* In2GaAlTe4 (space group #5), (100) facet, 10.5 Å slab: HSE06 hybrid DFT (remark: doubtful: it includes the strain energy of another functional's geometry) specific surface energy 0.3 J m-2